{"formula": "Sn at the (114)[1-10] Σ9 STGB of bcc Mo", "case": "1.19 solute atoms per nm²", "xc": "RPBE", "remark": "the same calculation in r2SCAN missed its lab check", "E_seg at the most stable site (reference: most stable site in bulk Mo, negative = bound) [eV]": -1.23}